Calculated properties

When a (110)-oriented surface of PS3Tl (space group Immm, No. 71) (15.4-Å-thick slab) is calculated with r2SCAN, the E_vac − E_CBM is 3.81 eV. When a (110)-oriented surface of cubic O2Zn (6.9-Å-thick slab) is calculated with HSE06, the E_vac − E_CBM is 3.36 eV. When a (100)-oriented surface of ordered In0.6Al0.4Sb (space group I-4m2, No. 119) (9.0-Å-thick slab) is calculated with r2SCAN+D3(BJ), the E_vac − E_CBM is 3.88 eV. We ran r2SCAN+D3(BJ) on a (10-11)-oriented surface of BaGa3 (space group P6_3/mmc, No. 194) (3.6-Å-thick slab) and found that its E_vac − E_CBM is 3.64 eV. When a (010)-oriented surface of N6OP4 (space group Pnnm, No. 58) (10.3-Å-thick slab) is calculated with TASK, the E_vac − E_CBM is 3.44 eV. We ran HSE06 on a (100)-oriented surface of Cd3S2Te3Zn2 (space group Imm2, No. 44) (8.6-Å-thick slab) and found that its E_vac − E_CBM is 3.65 eV. We ran HSE06+D3 on a 2D sheet of Sb2SeTe2 (space group P-1, No. 2) (1-layer) and found that its E_vac − E_CBM is 4.31 eV. We ran HSE06 on a (11-20)-oriented surface of CdHgTe5Zn3 (space group R3m, No. 160) (6.6-Å-thick slab) and found that its E_vac − E_CBM is 3.51 eV. In experiments on BeO (P63mc), the electron affinity is 1.5 eV. We ran PBEsol on the (110) surface of BeO (space group F-43m) (5.4 Å film) and found that its E_vac − E_CBM is 1.62 eV. When a (11-20)-oriented surface of Ga4HgP4Se (space group R3m, No. 160) (3.9-Å-thick slab) is calculated with HISS+SOC, the E_vac − E_CBM is 3.81 eV. When a (100)-oriented surface of AsCuGa2Te2 (space group I-4m2, No. 119) (8.3-Å-thick slab) is calculated with HSE06, the E_vac − E_CBM is 3.79 eV. When the (010) surface of K2CuNbSe4 (space group Fddd) (6.7 Å film) is calculated with r2SCAN, the E_vac − E_CBM is 2.82 eV. We ran PBEsol on a (001)-oriented surface of BaSe2Zn (space group Pnma, No. 62) (22.8-Å-thick slab) and found that its E_vac − E_CBM is 3.49 eV. When a (110)-oriented surface of GaNbO4 (space group I4_1md, No. 109) (7.0-Å-thick slab) is calculated with HSE06, the E_vac − E_CBM is 4.32 eV. When the (11-20) surface of wurtzite MgS (space group P63mc) (14.1 Å film) is calculated with PBEsol, the E_vac − E_CBM is 3.15 eV. When a 2D sheet of Cl2O2W (space group Cc, No. 9) (3L) is calculated with HSE12s, the E_vac − E_CBM is 5.84 eV. We ran r2SCAN on a (010)-oriented surface of Al2InN3 (space group Imm2, No. 44) (14.6-Å-thick slab) and found that its E_vac − E_CBM is 4.07 eV. When a (100)-oriented surface of Cs3O4Re (space group I-42m, No. 121) (10.1-Å-thick slab) is calculated with HSE06, the E_vac − E_CBM is 1.76 eV. As measured, KNa2Sb (cubic, Fm-3m) has an electron affinity of 1 eV (p-type photocathode). We ran rev-vdW-DF2 on a (110)-oriented surface of KNa2Sb (space group Fm-3m, No. 225) (8.2-Å-thick slab) and found that its E_vac − E_CBM is 3.34 eV. We ran PBEsol on a (100)-oriented surface of Br2CaClNa (space group Cmcm, No. 63) (8.2-Å-thick slab) and found that its E_vac − E_CBM is 2.59 eV. When a (110)-oriented surface of pyrite-type O2Pt (10.4-Å-thick slab) is calculated with HSE06, the E_vac − E_CBM is 5.94 eV. We ran SCAN on a (010)-oriented surface of Pb2S3Sn (space group Imm2, No. 44) (8.8-Å-thick slab) and found that its E_vac − E_CBM is 3.37 eV. We ran HSE06 on a neutral Te vacancy in a sheet of Ga2TeSe (32-atom cell) and found that its E_vac − E_CBM is 4.05 eV. We ran HSE06 on a (001)-oriented surface of GeO4Ti (space group P2_1/c, No. 14) (4.9-Å-thick slab) and found that its E_vac − E_CBM is 4.08 eV.